* NbB$_2$ (P-3m1), substitutional tungsten on the niobium site, on 1 of 18 sublattice sites: r²SCAN+SOC substitution energy 2.15 eV